r2SCAN meta-GGA run on ZrNb₂Mo in Immm finished: shear modulus = 43.4 GPa, Young's modulus = 119 GPa, Poisson ratio = 0.38, density = 8.39 g/cm³, hydrostatic bulk modulus = 159 GPa, universal anisotropy index = 2.4